First-principles data

We ran PBEsol on AlNaSTe [I2₁2₁2₁] and found that its bulk elastic modulus is 26 GPa.

When AlIr₃V₂ [P4/mmm] is calculated with SevenNet-l3i5 (machine-learned potential), the bulk elastic modulus is 233 GPa.

We ran PET-OMat-S (machine-learned potential) on ordered HfSn₀.₅Si₀.₅O₄ [Cmm2] and found that its bulk elastic modulus is 210 GPa.

We ran GFN1-xTB (tight binding) on Al₆NP₄As [P3m1] and found that its bulk elastic modulus is 71 GPa.

When SnSr₆S₈ [Fm3̄m] is calculated with PET-MAD-S 1.6 (machine-learned potential), the bulk elastic modulus is 48 GPa.

We ran MACE-MPA-0 (machine-learned potential) on W₂VHf [Cmmm] and found that its bulk elastic modulus is 232 GPa.

We ran MACE-MPA-0 (machine-learned potential) on Y6InBiO2 [Fm-3m] and found that its bulk elastic modulus is 58 GPa.

We ran PET-MAD-S 1.6 (machine-learned potential) on RbLi2InBr4Cl2 [P-1] and found that its bulk elastic modulus is 16 GPa.

We ran PET-OMat-S (machine-learned potential) on SnAgRbCl₆ [P312] and found that its bulk elastic modulus is 12 GPa.

When NaRbTeI₆ [P312] is calculated with PBEsol, the bulk elastic modulus is 7 GPa.

When Pd₃Pt₆ScY₂ [C2/m] is calculated with PBEsol, the bulk elastic modulus is 187 GPa.

We ran PBEsol on ordered Hf₁.₅Ti₀.₅Rh [P4mm] and found that its bulk elastic modulus is 163 GPa.

When InTlK₂Cl₈ [I4̄] is calculated with PBEsol, the bulk elastic modulus is 13 GPa.

When ordered BiSbSTe₀.₅Se₁.₅ [Cm] is calculated with rVV10, the bulk elastic modulus is 36 GPa.

When Al₂Sc₄CN [P3̄m1] is calculated with PET-MAD-S 1.6 (machine-learned potential), the bulk elastic modulus is 89 GPa.

When HgCd₅S₄Se₂ [P3m1] is calculated with Stillinger-Weber (force field), the bulk elastic modulus is 60 GPa.